A Pd substitutional on Ge in cristobalite-like GeSe2 (I-42d, #122) was studied in r2SCAN+rVV10 with HSE06 band edges, where its ZPL energy for electron capture by the 0 charge state equals 1.46 eV, its Franck–Condon shift for electron capture at charge 0 equals 0.21 eV, its average vibrational quantum for electron capture by a centre of charge 0 equals 23 meV, its HR factor S, lower limit (e⁻ capture, charge state 0) equals 9.1, its classical barrier height Eb for radiationless electron capture at defect charge 0 equals 1.91 eV and its emission FWHM at 300 K for electron capture in charge state 0 equals 0.25 eV.
Within DD-RSH-CAM, a Co interstitial in hexagonal MoTe2 (remark: a lower state may be missing; this method missed its lab check on levels) is found to have a ZPL energy for electron capture by the +1 charge state of 0.72 eV, a Franck–Condon shift for electron capture at charge +1 of 0.07 eV, a luminescence peak if a centre of charge +1 captures an electron radiatively of 0.65 eV and an emission FWHM at 300 K for electron capture in charge state +1 of 0.14 eV.
A Ce substitutional on Zr in HfZrO4 (P-1, #2) (an ordered alloy) was studied in r2SCAN with HSE06 band edges (remark: not checked against measurements), where its ZPL energy for hole capture by the -1 charge state equals 3.76 eV, its lattice relaxation energy for hole capture by the -1 charge state equals 0.78 eV, its mean energy of the phonons coupled to hole capture by a centre of charge -1 equals 75 meV, its lower limit of the Huang-Rhys parameter for hole capture at q = -1 equals 10.4, its classical barrier for nonradiative hole capture in charge state -1 equals 2.84 eV and its spectral width of the emission at T = 300 K (h⁺ capture, initial q = -1) equals 0.60 eV.
Au on Ga's site in zinc-blende GaP (F-43m) was studied in DD-RSH-CAM (remark: may be too deep), where its ZPL energy for hole capture by the -2 charge state equals 1.21 eV, its lattice relaxation energy for hole capture by the -2 charge state equals 0.15 eV, its mean energy of the phonons coupled to hole capture by a centre of charge -2 equals 31 meV, its lower limit of the Huang-Rhys parameter for hole capture at q = -2 equals 4.9, its classical barrier for nonradiative hole capture in charge state -2 equals 1.83 eV and its Eem (radiative h⁺ capture, initial charge -2) equals 1.06 eV.
Within r2SCAN with HSE06 band edges, Fe on Zn's site in Zn4SeS3 (P-43m) (an ordered alloy) (remark: this method missed its lab check on levels) is found to have a ZPL energy for electron capture by the +1 charge state of 2.05 eV, a Franck–Condon shift for electron capture at charge +1 of 0.25 eV, an average vibrational quantum for electron capture by a centre of charge +1 of 31 meV, a HR factor S, lower limit (e⁻ capture, charge state +1) of 8.1, a classical barrier height Eb for radiationless electron capture at defect charge +1 of 3.22 eV and an emission FWHM at 300 K for electron capture in charge state +1 of 0.28 eV.
A Ni substitutional on Al in MgAl2O4 spinel (Fd-3m, #227) was studied in HSE06 (remark: this method missed its lab check on levels), where its ZPL energy for electron capture by the 0 charge state equals 4.59 eV, its Franck–Condon shift for electron capture at charge 0 equals 1.47 eV, its average vibrational quantum for electron capture by a centre of charge 0 equals 81 meV, its HR factor S, lower limit (e⁻ capture, charge state 0) equals 18.2, its classical barrier height Eb for radiationless electron capture at defect charge 0 equals 1.65 eV and its luminescence peak if a centre of charge 0 captures an electron radiatively equals 3.12 eV.
Within r2SCAN with HSE06 band edges, a B interstitial in monoclinic ZrO2 (remark: a lower state may be missing) is found to have a ZPL energy for hole capture by the -3 charge state of 4.56 eV, a lattice relaxation energy for hole capture by the -3 charge state of 0.92 eV, a mean energy of the phonons coupled to hole capture by a centre of charge -3 of 52 meV, a lower limit of the Huang-Rhys parameter for hole capture at q = -3 of 17.6, a classical barrier for nonradiative hole capture in charge state -3 of 3.59 eV and a spectral width of the emission at T = 300 K (h⁺ capture, initial q = -3) of 0.59 eV.
Within HSE06, a Mg substitutional on Al in rhombohedral perovskite LaAlO3 (remark: a lower state may be missing; a charge may not be stable; not checked against measurements) is found to have a ZPL energy for electron capture by the 0 charge state of 5.13 eV, a Franck–Condon shift for electron capture at charge 0 of 0.82 eV, an average vibrational quantum for electron capture by a centre of charge 0 of 60 meV, a HR factor S, lower limit (e⁻ capture, charge state 0) of 13.6, a classical barrier height Eb for radiationless electron capture at defect charge 0 of 5.66 eV and a luminescence peak if a centre of charge 0 captures an electron radiatively of 4.31 eV.
Ag on Al's site in YAG (Y3Al5O12) (Ia-3d) (on the 16a site with 6 O neighbours at a mean 1.92 Å) was studied in r2SCAN with HSE06 band edges, where its ZPL energy for electron capture by the 0 charge state equals 3.34 eV, its Franck–Condon shift for electron capture at charge 0 equals 1.13 eV, its average vibrational quantum for electron capture by a centre of charge 0 equals 71 meV, its HR factor S, lower limit (e⁻ capture, charge state 0) equals 15.9, its classical barrier height Eb for radiationless electron capture at defect charge 0 equals 1.08 eV and its emission FWHM at 300 K for electron capture in charge state 0 equals 0.71 eV.
A K substitutional on Al in Al7BN8 (Cm, #8) (an ordered alloy, on the 4b site with 4 N neighbours at a mean 1.90 Å) was studied in HSE06 (remark: a lower state may be missing), where its ZPL energy for electron capture by the -1 charge state equals 3.09 eV, its Franck–Condon shift for electron capture at charge -1 equals 0.87 eV, its average vibrational quantum for electron capture by a centre of charge -1 equals 80 meV, its HR factor S, lower limit (e⁻ capture, charge state -1) equals 10.9, its classical barrier height Eb for radiationless electron capture at defect charge -1 equals 1.41 eV and its luminescence peak if a centre of charge -1 captures an electron radiatively equals 2.22 eV.
Within r2SCAN with HSE06 band edges, Rh on Ga's site in α-Ga2O3 (R-3c) is found to have a ZPL energy for electron capture by the +1 charge state of 2.72 eV, a Franck–Condon shift for electron capture at charge +1 of 0.73 eV, an average vibrational quantum for electron capture by a centre of charge +1 of 72 meV, a HR factor S, lower limit (e⁻ capture, charge state +1) of 10.2, a classical barrier height Eb for radiationless electron capture at defect charge +1 of 1.35 eV and an emission FWHM at 300 K for electron capture in charge state +1 of 0.57 eV.
Br on O's site in Dy2O3 (Ia-3) was studied in DD-RSH-CAM (remark: a lower state may be missing; this method missed its lab check on levels), where its ZPL energy for hole capture by the 0 charge state equals 5.67 eV, its lattice relaxation energy for hole capture by the 0 charge state equals 1.12 eV, its mean energy of the phonons coupled to hole capture by a centre of charge 0 equals 50 meV, its lower limit of the Huang-Rhys parameter for hole capture at q = 0 equals 22.6, its classical barrier for nonradiative hole capture in charge state 0 equals 4.59 eV and its Eem (radiative h⁺ capture, initial charge 0) equals 4.54 eV.
Interstitial Si in Al4Sb3As (P-43m) (an ordered alloy) was studied in r2SCAN+rVV10 with HSE06 band edges (remark: a lower state may be missing), where its ZPL energy for hole capture by the 0 charge state equals 0.82 eV, its lattice relaxation energy for hole capture by the 0 charge state equals 0.26 eV and its spectral width of the emission at T = 300 K (h⁺ capture, initial q = 0) equals 0.28 eV.
A Pd substitutional on Zn in zinc-blende ZnS was studied in r2SCAN with HSE06 band edges, where its ZPL energy for hole capture by the -1 charge state equals 1.81 eV, its lattice relaxation energy for hole capture by the -1 charge state equals 0.28 eV, its mean energy of the phonons coupled to hole capture by a centre of charge -1 equals 28 meV, its lower limit of the Huang-Rhys parameter for hole capture at q = -1 equals 10.2, its classical barrier for nonradiative hole capture in charge state -1 equals 2.06 eV and its spectral width of the emission at T = 300 K (h⁺ capture, initial q = -1) equals 0.30 eV.
Interstitial Ta in InAlP2 (P-4m2) was studied in DD-RSH-CAM (remark: a lower state may be missing; this method missed its lab check on levels), where its ZPL energy for hole capture by the +1 charge state equals 1.23 eV, its lattice relaxation energy for hole capture by the +1 charge state equals 0.16 eV, its mean energy of the phonons coupled to hole capture by a centre of charge +1 equals 38 meV, its lower limit of the Huang-Rhys parameter for hole capture at q = +1 equals 4.1, its classical barrier for nonradiative hole capture in charge state +1 equals 1.87 eV and its Eem (radiative h⁺ capture, initial charge +1) equals 1.08 eV.
A Ni interstitial in BiSbTe3 (P2/m, #10) (an ordered alloy) was studied in HSE06 (remark: an unsure finite-size correction; a lower state may be missing; a charge may not be stable; this method missed its lab check on levels), where its ZPL energy for electron capture by the +2 charge state equals 0.37 eV, its Franck–Condon shift for electron capture at charge +2 equals 0.08 eV, its luminescence peak if a centre of charge +2 captures an electron radiatively equals 0.28 eV and its emission FWHM at 300 K for electron capture in charge state +2 equals 0.15 eV.
Within DD-RSH-CAM, Rh on Zn's site in MgZn7Se8 (F-43m) (an ordered alloy, on the 4b site with 4 Se neighbours at a mean 2.47 Å) is found to have a ZPL energy for hole capture by the -1 charge state of 2.42 eV, a lattice relaxation energy for hole capture by the -1 charge state of 0.29 eV, a mean energy of the phonons coupled to hole capture by a centre of charge -1 of 21 meV, a lower limit of the Huang-Rhys parameter for hole capture at q = -1 of 13.6, a classical barrier for nonradiative hole capture in charge state -1 of 3.88 eV and an Eem (radiative h⁺ capture, initial charge -1) of 2.12 eV.
A W substitutional on Sb in stibnite Sb2S3 (Pnma, #62) (on the 4c site with 5 S neighbours at a mean 2.70 Å) was studied in DD-RSH-CAM (remark: a charge may not be stable), where its ZPL energy for electron capture by the +2 charge state equals 0.96 eV.
A P interstitial in Mg3CdTe4 (P-43m, #215) (an ordered alloy) was studied in r2SCAN+rVV10 with HSE06 band edges + a polaron self-interaction correction (remark: a lower state may be missing; a charge may not be stable), where its ZPL energy for electron capture by the 0 charge state equals 1.20 eV, its Franck–Condon shift for electron capture at charge 0 equals 0.30 eV, its average vibrational quantum for electron capture by a centre of charge 0 equals 31 meV, its HR factor S, lower limit (e⁻ capture, charge state 0) equals 9.6, its classical barrier height Eb for radiationless electron capture at defect charge 0 equals 0.69 eV and its emission FWHM at 300 K for electron capture in charge state 0 equals 0.31 eV.
Within DD-RSH-CAM, a Se substitutional on N in Si2CN4 (Aea2, #41) (on the 8b site with 1 C neighbours at a mean 1.21 Å) (remark: this method missed its lab check on levels) is found to have a ZPL energy for electron capture by the +1 charge state of 3.95 eV, a Franck–Condon shift for electron capture at charge +1 of 1.68 eV, an average vibrational quantum for electron capture by a centre of charge +1 of 115 meV, a classical barrier height Eb for radiationless electron capture at defect charge +1 of 0.76 eV, a luminescence peak if a centre of charge +1 captures an electron radiatively of 2.26 eV and an emission FWHM at 300 K for electron capture in charge state +1 of 1.05 eV.
Within HSE06, a Cr interstitial in fluorite CaF2 (remark: a lower state may be missing; this method missed its lab check on levels) is found to have a ZPL energy for hole capture by the +1 charge state of 5.93 eV, a lattice relaxation energy for hole capture by the +1 charge state of 2.23 eV, a mean energy of the phonons coupled to hole capture by a centre of charge +1 of 45 meV, a lower limit of the Huang-Rhys parameter for hole capture at q = +1 of 49.3, a classical barrier for nonradiative hole capture in charge state +1 of 1.53 eV and an Eem (radiative h⁺ capture, initial charge +1) of 3.70 eV.
Within r2SCAN with HSE06 band edges, an Ag interstitial in diamond (C) (remark: a lower state may be missing; not converged with the cell's size) is found to have a ZPL energy for hole capture by the -1 charge state of 2.97 eV, a lattice relaxation energy for hole capture by the -1 charge state of 0.18 eV, a mean energy of the phonons coupled to hole capture by a centre of charge -1 of 77 meV, a lower limit of the Huang-Rhys parameter for hole capture at q = -1 of 2.4, a classical barrier for nonradiative hole capture in charge state -1 of 10.59 eV and a spectral width of the emission at T = 300 K (h⁺ capture, initial q = -1) of 0.30 eV.
A Sr substitutional on Al in luzonite Ga3AlAs4 (an ordered alloy) was studied in HSE06 (remark: a lower state may be missing; not checked against measurements), where its ZPL energy for electron capture by the 0 charge state equals 1.23 eV, its Franck–Condon shift for electron capture at charge 0 equals 0.12 eV, its average vibrational quantum for electron capture by a centre of charge 0 equals 22 meV, its classical barrier height Eb for radiationless electron capture at defect charge 0 equals 2.53 eV, its luminescence peak if a centre of charge 0 captures an electron radiatively equals 1.11 eV and its emission FWHM at 300 K for electron capture in charge state 0 equals 0.19 eV.
A Fe substitutional on Al in CuAu-ordered GaAlAs2 (an ordered alloy) was studied in DD-RSH-CAM (remark: this method missed its lab check on levels), where its ZPL energy for electron capture by the 0 charge state equals 1.41 eV.
Within r2SCAN+rVV10 with HSE06 band edges, a Ta substitutional on Ge in Ge4SeS3 (P-1, #2) (an ordered alloy, on the 2i site with 3 S neighbours at a mean 2.44 Å) is found to have a ZPL energy for electron capture by the +1 charge state of 0.92 eV, a Franck–Condon shift for electron capture at charge +1 of 0.20 eV, an average vibrational quantum for electron capture by a centre of charge +1 of 22 meV, a HR factor S, lower limit (e⁻ capture, charge state +1) of 9.2, a classical barrier height Eb for radiationless electron capture at defect charge +1 of 0.64 eV and an emission FWHM at 300 K for electron capture in charge state +1 of 0.25 eV.
Within DD-RSH-CAM, a Cu substitutional on Mg in MgZnSe2 (P-4m2, #115) (an ordered alloy) (remark: this method missed its lab check on levels) is found to have a ZPL energy for hole capture by the -1 charge state of 2.28 eV, a lattice relaxation energy for hole capture by the -1 charge state of 0.25 eV, a mean energy of the phonons coupled to hole capture by a centre of charge -1 of 30 meV, a lower limit of the Huang-Rhys parameter for hole capture at q = -1 of 8.5, a classical barrier for nonradiative hole capture in charge state -1 of 4.07 eV and an Eem (radiative h⁺ capture, initial charge -1) of 2.02 eV.
A Cd substitutional on Sc in ScAl7N8 (Cm, #8) (an ordered alloy) was studied in HSE06 (remark: not checked against measurements), where its ZPL energy for electron capture by the 0 charge state equals 4.18 eV, its Franck–Condon shift for electron capture at charge 0 equals 0.60 eV, its average vibrational quantum for electron capture by a centre of charge 0 equals 76 meV, its HR factor S, lower limit (e⁻ capture, charge state 0) equals 8.0, its classical barrier height Eb for radiationless electron capture at defect charge 0 equals 5.30 eV and its luminescence peak if a centre of charge 0 captures an electron radiatively equals 3.58 eV.
Within HSE06, a Co interstitial in hexagonal La2O3 (P-3m1, #164) (remark: a lower state may be missing; this method missed its lab check on levels) is found to have a ZPL energy for electron capture by the +2 charge state of 2.80 eV, a Franck–Condon shift for electron capture at charge +2 of 0.95 eV, an average vibrational quantum for electron capture by a centre of charge +2 of 51 meV, a HR factor S, lower limit (e⁻ capture, charge state +2) of 18.5, a classical barrier height Eb for radiationless electron capture at defect charge +2 of 0.91 eV and a luminescence peak if a centre of charge +2 captures an electron radiatively of 1.86 eV.
Within DD-RSH-CAM, an Ir substitutional on Zn in inverse spinel Zn2SnO4 (P4122, #91) (on the 4a site with 6 O neighbours at a mean 2.13 Å) is found to have a ZPL energy for electron capture by the +2 charge state of 2.41 eV, a Franck–Condon shift for electron capture at charge +2 of 0.86 eV, an average vibrational quantum for electron capture by a centre of charge +2 of 72 meV, a HR factor S, lower limit (e⁻ capture, charge state +2) of 11.9, a classical barrier height Eb for radiationless electron capture at defect charge +2 of 0.70 eV and a luminescence peak if a centre of charge +2 captures an electron radiatively of 1.55 eV.
Within DD-RSH-CAM, a Li interstitial in tetragonal BaTiO3 (remark: the perfect host is probably unstable at 0 K; a lower state may be missing; this method missed its lab check on levels) is found to have a ZPL energy for hole capture by the 0 charge state of 3.65 eV, a lattice relaxation energy for hole capture by the 0 charge state of 0.82 eV, a mean energy of the phonons coupled to hole capture by a centre of charge 0 of 84 meV, a lower limit of the Huang-Rhys parameter for hole capture at q = 0 of 9.8, a classical barrier for nonradiative hole capture in charge state 0 of 2.42 eV and an Eem (radiative h⁺ capture, initial charge 0) of 2.82 eV.
A Pd substitutional on Cd in wurtzite CdSe was studied in HSE06, where its ZPL energy for hole capture by the -1 charge state equals 1.18 eV.
As on W's site in WO3 (P21/c) was studied in DD-RSH-CAM (remark: this method missed its lab check on levels), where its ZPL energy for electron capture by the 0 charge state equals 1.94 eV, its Franck–Condon shift for electron capture at charge 0 equals 1.88 eV, its average vibrational quantum for electron capture by a centre of charge 0 equals 58 meV, its HR factor S, lower limit (e⁻ capture, charge state 0) equals 32.4 and its classical barrier height Eb for radiationless electron capture at defect charge 0 equals 0.00 eV.